zinc-blende GaSb (F-43m) (biaxially strained by -1.2% in the (111) plane) was studied in PET-MAD-S 1.6+D3(BJ) (machine-learned potential), where its E(ε) − E(0) equals 2.969 meV atom⁻¹ and its mean in-plane normal stress in the tension-positive convention equals -1.438 GPa.
stannite Cu2HgGeS4 (-2.25% strain along the [110] axis, no transverse cell relaxation) was studied in PBEsol, where its E(ε) − E(0) equals 4.148 meV atom⁻¹ and its applied uniaxial stress (σ > 0 for tension) equals -3.074 GPa.
Within PBEsol, monoclinic Ca6S5Se (C2/m) (uniaxial [100] strain of -3%) is found to have an E(ε) − E(0) of 5.906 meV atom⁻¹ and an applied uniaxial stress (σ > 0 for tension) of -2.736 GPa.
tetragonal In2Al2SbAs3 (P-4m2) (uniaxial [001] strain of +0.75%) was studied in LDA, where its E(ε) − E(0) equals 0.252 meV atom⁻¹ and its applied uniaxial stress (σ > 0 for tension) equals 0.415 GPa.
Within SevenNet-0 (machine-learned potential), tetragonal Zr2GaSb3 (P-4m2) (+1.2% [100]/[001] shear strain) is found to have an E(ε) − E(0) of 0.029 meV atom⁻¹ and a σ_shear of 0.120 GPa.
zinc-blende MgTe (+6.75% [001]/[110] shear strain) was studied in PET-OMat-S (machine-learned potential), where its E(ε) − E(0) equals 7.717 meV atom⁻¹ and its σ_shear equals 1.151 GPa.
monoclinic Ta5Pt (C2/m) (under biaxial strain of +1.5% in the (100) plane, other dimensions fixed) was studied in EAM (force field), where its E(ε) − E(0) equals 9.957 meV atom⁻¹ and its mean in-plane normal stress in the tension-positive convention equals 5.818 GPa.
FeSi (Pm-3m) (+3% biaxial strain in the (001) plane, other dimensions held) was studied in PET-MAD-S 1.6 (machine-learned potential), where its E(ε) − E(0) equals 28.16 meV atom⁻¹ and its mean in-plane normal stress in the tension-positive convention equals 13.77 GPa.
orthorhombic InAl2NP2 (Imm2) (under biaxial strain of +3% in the (001) plane, other dimensions fixed) was studied in r2SCAN, where its E(ε) − E(0) equals 21.91 meV atom⁻¹ and its mean in-plane normal stress in the tension-positive convention equals 6.113 GPa.
monoclinic GeTiO4 (Cc) (under biaxial strain of +2% in the (100) plane, other dimensions fixed) was studied in SevenNet-0 (machine-learned potential), where its E(ε) − E(0) equals 1.868 meV atom⁻¹ and its mean in-plane normal stress in the tension-positive convention equals 0.773 GPa.
monoclinic InGaSe2Te (Cm) (under biaxial strain of -2.25% in the (001) plane, other dimensions fixed) was studied in r2SCAN+D3(BJ), where its E(ε) − E(0) equals 10.91 meV atom⁻¹ and its mean in-plane normal stress in the tension-positive convention equals -2.910 GPa.
wurtzite ZnO (P6_3mc) (uniaxial [1-100] strain of +0.5%) was studied in rigid-ion Morse (force field), where its E(ε) − E(0) equals 0.096 meV atom⁻¹ and its applied uniaxial stress (σ > 0 for tension) equals 0.527 GPa.
rhombohedral BSe (R-3m) (under biaxial strain of +1.6% in the (0001) plane, other dimensions fixed) was studied in rev-vdW-DF2, where its E(ε) − E(0) equals 6.691 meV atom⁻¹ and its mean in-plane normal stress in the tension-positive convention equals 4.031 GPa.
Within r2SCAN, orthorhombic Be4Te3Se (Amm2) (biaxially strained by +3% in the (010) plane) is found to have an E(ε) − E(0) of 12.57 meV atom⁻¹ and a mean in-plane normal stress in the tension-positive convention of 2.928 GPa.
tetragonal GaBP2 (P-4m2) (uniaxial [001] strain of -0.5%) was studied in PBEsol, where its E(ε) − E(0) equals 0.231 meV atom⁻¹ and its applied uniaxial stress (σ > 0 for tension) equals -0.946 GPa.
Within r2SCAN, In4GaAs3Sb2 (R3m) (+1.5% biaxial strain in the (11-20) plane) is found to have an E(ε) − E(0) of 3.900 meV atom⁻¹ and a mean in-plane normal stress in the tension-positive convention of 1.438 GPa.